At the r2SCAN meta-GGA level, CdTe [#216] (uniaxial strain εzz, z ⊥ (111), εxx = εyy = εxy = 0) (remark: not checked against measurements) shows an ideal strength in uniaxial strain (first peak of the true stress) of 6.08 GPa, an engineering tensile strain at the peak stress of 13.5 % and a ratio of the ideal strength to the longitudinal modulus of 0.090.
According to HSE06-D3(BJ)//r2SCAN+rVV10, the reaction O-SiH2(NHtBu)* + H2O2 → O-SiH(NHtBu)(OH)* + H2O (oxidant's insertion; following O-H* + SiH2(NHtBu)2 → O-SiH2(NHtBu)* + tBuNH2; the grafted Si is bonded to one O of the surface) on α-cristobalite SiO2(101) with a single-silanol density of 4.9 nm⁻² (slab area 1.63 nm² per cell) (remark: not checked against measurements) has an activation barrier (from the adsorbed state) of 1.62 eV, a transition-state energy (relative to the separated reactants) of 0.88 eV and a reverse barrier (from the adsorbed products) of 6.34 eV.
According to r2SCAN ΔSCF on r2SCAN+rVV10 geometries, a Si atom (bonded to 3 Cl and Si; one of 2 alike) of intact adsorbed Si2Cl6 on bare AlN(10-10) surface (adsorbed at an areal density of 1.08/nm²) (remark: not checked against measurements; at best metastable, as a reacted form is lower; less sure, as electrons probably drifted into a level that the hole pulls down) has a core-level Si 2p3/2 binding-energy shift (relative to Si bonded to 3 Cl and Si in gaseous Si2Cl6) of -0.41 eV and a final-state (screening) part of the Si 2p3/2 shift (relative to Si bonded to 3 Cl and Si in gaseous Si2Cl6) of -1.38 eV.
According to PBEsol on HSE06 geometries, a F-on-O substitution paired with a Ge-on-Zr substitution (FO–GeZr) in monoclinic ZrO2 [#14] (charge 0, spin 1/2, on the O site with 3 Zr at a mean 2.09 Å, about C1 symmetry, nucleus: O with 1 Ge at 1.89 Å and 3 Zr at 2.18 to 2.32 Å, 1.89 Å from the atom with the most spin) (remark: this charge is never the stable one) has an isotropic ¹⁷O hyperfine coupling a of -28.9 MHz, an axial ¹⁷O hyperfine coupling b (A∥ = a + 2b) of -6.94 MHz, a quadrupole coupling eQVzz/h of ¹⁷O of -3.54 MHz and a net spin on the atom (in its Voronoi cell) of 0.047 electrons.
According to a mean-field microkinetic model on rev-vdW-DF2 (worse than guessing on published processes), platinum thermal ALD on Pt(111), metal precursor Pt(CH3)2(CO)2, co-reactant 1,3-C6H8 (1,3-cyclohexadiene) (doses: 10 Pa for 2 s then 100 Pa for 10 s, with 5 s purges, chd: 1,3-cyclohexadiene) (remark: this model missed its lab check; the model has no sink for the precursor's carbon, so any that stays limits growth; self-limited growth, with solid C favoured) has a net Pt growth per cycle (300 °C) of 1.6 atoms/nm².
At the rev-vdW-DF2 level, the reaction O2* → 2 O* on Rh(111) precovered with 2.5 Me-amd per nm² (1.57 nm² cell, Me-amd: N,N'-dimethylacetamidinate) (remark: this method missed its lab check on clean surfaces' barriers) shows an activation barrier from the adsorbed reactant of 0.06 eV and a reverse activation barrier from the separately adsorbed products of 2.60 eV.
According to ωB97M-V/SMD//B3LYP-D4, the aqueous-phase reaction of HF2⁻ and NH4⁺ with the silicon cluster model SiHF2-SiH3 that breaks the Si–Si bond (associative route in 1 M pre-associated etchant with 3 extra explicit solvent waters) (remark: this method missed its lab check) has a Gibbs energy barrier at 25 °C (largest rise from the reactants or any minimum reached first) of 61.4 kJ/mol and a log10 of the Eyring rate per bond in s⁻¹ (25 °C, 1 mol/L of preassociated etchant) of 2.0.
At the rev-vdW-DF2//r2SCAN+rVV10 level, the reaction HF(g) → HF(surface, split or whole) on hydroxylated α-Al2O3(1-102), with 4.1 terminal OH and 4.1 bridging OH per nm², after adsorbing 4.9 HF per nm² (1.22 nm² cell) (remark: not checked against measurements; the starting surface has a lower form) shows a mean reaction energy (from zero up to this coverage) of -2.00 eV and a mean reaction energy (from 3.3 per nm² up to this coverage) of -1.58 eV.
At the r2SCAN-D4//ωB97X-D3(BJ) level, MoOCl4 + CH3SH → MoO(CH3S)Cl3 + HCl (gas-phase protonolysis) (remark: the same calculation in ωB97M-V missed its lab check on transition metals' reaction enthalpies) shows a reaction enthalpy at 298 K of -7.1 kJ/mol.
At the rev-vdW-DF2//r2SCAN+rVV10 level, the etch step I2(g) → I (held as an anion, near the surface but with no covalent bond to it) + I (on a further Si), with the surface's Si-Si parted, and Si-H formed (the first reaction of I2 near the Si-Si back bond of (*Si)SiI3; once the site has reacted with 2 HI) on Si(100)-(2×1), with one H on each dimer atom (1.18 nm² cell) (remark: r2SCAN+rVV10 missed its lab check on barriers; another bond may react more easily; the saddle covers only part of the step) shows an activation barrier (from the adsorbed state) of 0.95 eV, a transition-state energy (relative to the separated reactants) of 0.37 eV, a reverse barrier of 0.36 eV and an overall barrier (largest rise from any state to a later one) of 0.95 eV.
At the r2SCAN+rVV10//rev-vdW-DF2 level, the elementary step SiHBr2* + * → SiHBr* + Br* on W(110) (remark: the same calculation in rev-vdW-DF2 missed its lab check) shows an activation barrier from the adsorbed reactant of 0.00 eV.
At the B3LYP-D4/C-PCM with no outer waters level, aqueous [Fe(NO3)2(H2O)3] (pentagonal bipyramidal, quintet, ligand bound by 4 O; ligand, in any protonation state: nitrate) shows a shortest bond length from Fe to the ligand's O of 2.223 Å, a longest bond length from Fe to the ligand's O of 2.318 Å, a shortest bond length from Fe to water of 2.137 Å and a longest bond length from Fe to water of 2.151 Å.
According to r2SCAN+rVV10, a surface O atom (bonded to Hf, and to Sn of the adsorbate; accepting an H bond from O; level with the adsorbate-free surface's top heavy atom) beside the adsorbed product of the step O-H* + Sn(NMe2)4 → O-Sn(NMe2)3* + HNMe2 on monoclinic HfO2(-111) hydroxylated to 2.3 bridged and 2.3 terminal OH groups/nm² (adsorbed at an areal density of 0.76/nm²) (remark: the product may have lower forms) has a bond length O-Hf of 2.03 Å, a bond length O-Sn (to the adsorbate) of 1.96 Å and a hydrogen-bond length from H to its acceptor (accepted from O) of 1.81 Å.
At the r2SCAN meta-GGA level, MoSi2 [#180] (C40 crystal, stretched in the [2-1-10] direction, cell otherwise free to relax) (remark: treated as a metal, though r2SCAN gives it a small gap) shows a transverse strain (along [0001], at 1% tensile strain) of -0.3 %, a transverse strain (along [0001], at 2.5% tensile strain) of -0.7 %, a transverse strain (along [0001], at 5% tensile strain) of -1.3 %, a transverse strain (along [0001], at 7.5% tensile strain) of -1.9 %, a transverse strain (along [0001], at 10% tensile strain) of -2.5 % and a transverse strain (along [0001], at 12.5% tensile strain) of -3.1 %.
At the r2SCAN meta-GGA level, a missing nitrogen atom with 2 added hydrogen atoms near the GaN(0001)/Al2O3 interface (d = 1.5 Å into GaN, interface 1: Ga-polar GaN(0001)/Al2O3) (remark: one site in one model; not checked against measurements) shows a binding energy (positive if bound) relative to 2 free H atoms (charge 0 before and after) of 4.29 eV, a binding energy (positive if bound) relative to 2 free H atoms (charge -1 before and after) of 4.42 eV and a binding energy (positive if bound) relative to 2 free H atoms (charge -2 before and after) of 4.63 eV.
According to r2SCAN meta-GGA, Hf at the bcc Mo Σ13 (431)[-111] symmetric tilt boundary (replacing Mo at the most open boundary site, coverage of one solute atom per 1.01 nm²) (remark: this method missed its lab check) has a segregation energy from a substitutional site in bulk Mo (negative if bound) of -0.74 eV.
According to optB88-vdW on rev-vdW-DF2 geometries, an ordered monolayer of the thiol C4H10S (R-SH → RS* + H*, R = butyl, H* on a surface anion) on bare RuO2(110) surface (remark: this kind of calculation missed its lab check; r2SCAN+rVV10's magnetism here may be an artefact; at one density or more, without spin, though the layer may be magnetic) has a packing density with the lowest energy per molecule (out of 2.55, 3.4 and 5.1) of 2.55 molecules/nm².
At the PBEsol on HSE06 geometries level, Al on Zr's site next to W on Hf's site in HfZrO4 [Pc] (polar orthorhombic phase, Hf and Zr in alternate (001) planes, charge -3, spin 1, about C1 symmetry, nucleus: O with 1 Hf at 2.03 Å, 1 Zr at 2.08 Å and 1 W at 2.10 Å, 2.1 Å from the atom with the most spin) shows an isotropic ¹⁷O hyperfine coupling a of 2.73 MHz, an axial ¹⁷O hyperfine coupling b (A∥ = a + 2b) of 2.18 MHz and a net spin on the atom (in its Voronoi cell) of 0.080 electrons.
According to HSE06 hybrid DFT, a Bi-on-Ga substitution (BiGa) in β-Ga2O3 (at the Ga site with 6 O neighbors (average distance 2.00 Å), spin moment 1 μB in the +1 charge state and 0 μB in the 0 charge state) (remark: such values missed their lab check) has a relaxation energy (charge +1, from the geometry of charge 0) of 0.95 eV, a Huang Rhys factor (charge +1, from the geometry of charge 0) of 19, an effective phonon energy (charge +1, along the +1/0 configuration coordinate) of 41 meV, a relaxation energy (charge 0, from the geometry of charge +1) of 1.01 eV, a Huang Rhys factor (charge 0, from the geometry of charge +1) of 21 and an effective phonon energy (charge 0, along the +1/0 configuration coordinate) of 41 meV.
At the HSE06 hybrid DFT level, a Na-on-Mg substitution paired with a vacancy on the Mg sublattice (NaMg–VMg) in MgO [#225] (charge 0, spin 3/2, about Cs symmetry, nucleus: O with 6 Mg at 2.07 to 2.14 Å, 2.8 Å from the atom with the most spin) shows an isotropic ¹⁷O hyperfine coupling a of -2.30 MHz, an axial ¹⁷O hyperfine coupling b (A∥ = a + 2b) of -3.53 MHz, a quadrupole coupling eQVzz/h of ¹⁷O of -1.14 MHz, a field-gradient asymmetry η of 0.41, a net spin on the atom (in its Voronoi cell) of 0.060 electrons and a net s spin on the atom (in its PAW sphere) of 0.001 electrons.
According to HSE06 hybrid DFT, interstitial H near the interface of Al2O3 on In-terminated InAs(001) (0.1 Å into the amorphous Al2O3 from interface 2, the lower cation-terminated (001) face of InAs against Al2O3, bonded to 1 O at charge +1, bonded to 1 O at charge -1) (remark: one site in one model; the H stays a proton, with its electrons on the stack's own atoms) has a net spin moment (charge state -1) of 0.00 μB, a length of the H atom's shortest bond, to O (charge state -1) of 0.972 Å and an intrinsic atomic orbital (IAO) charge of the H atom (charge state -1) of 0.37 e.
At the r2SCAN meta-GGA level, an O atom (neighbours In at 2.05 Å (which has 3 O), In at 2.05 Å (5 O), In at 2.08 Å (4 O); 4.12 Å from the defect) at an O vacancy holding one H (charge 0; as H on metal; the missing O was bonded to 2 In and 1 Zn; nearest metals In at 2.1 Å, Zn at 2.5 Å, In at 2.5 Å, Zn at 2.6 Å and Zn at 3.7 Å) in low-density amorphous InGaZnO4 (4.75 g/cm³) (remark: a learned potential made the glass; this form is never the stable one in HSE06) shows a net s spin on the atom (in its PAW sphere) of 0.007 electrons and a net p spin on the atom (in its PAW sphere) of 0.063 electrons.
At the LAK on r2SCAN geometries level, an O atom (bonded to 2 In and 2 Zn; 2.61 Å from the defect) at an O vacancy holding one H (charge -1; as H on metal; the missing O was bonded to 3 In and 1 Zn; nearest metals In at 2.2 Å, In at 2.2 Å, Zn at 2.3 Å, In at 2.3 Å and In at 3.1 Å) in amorphous In-Zn oxide (In:Zn = 1:2) (remark: such values missed their lab check; a learned potential made the glass; it may ionize in a larger cell; metals trap two of the electrons, and in HSE06 such forms are almost never as stable as charge +1) shows a quadrupole coupling C_Q of ¹⁷O of 1.95 MHz.
At the r2SCAN meta-GGA level, an O atom (bonded to 3 In and 1 Zn; 3.32 Å from the defect) at interstitial H (charge -1; as H on metal; nearest metals Zn at 1.6 Å, Zn at 1.8 Å, Zn at 3.0 Å, Zn at 3.6 Å and Ga at 3.7 Å) in In-Ga-Zn oxide (amorphous, 3:1:2 metal atomic ratio) (remark: such values missed their lab check; a learned potential made the glass; usually not the lowest form at this charge; includes a lasting rearrangement of the glass) shows a quadrupole coupling C_Q of ¹⁷O of 2.35 MHz and a field-gradient asymmetry η of 0.29.